Calculated properties

r2SCAN run on Y8RhGa3 (P63mc) finished: ΔEf = -0.6 eV/atom
r2SCAN run on BaRu2Si2 (Fddd) finished: ΔEf = -0.7 eV/atom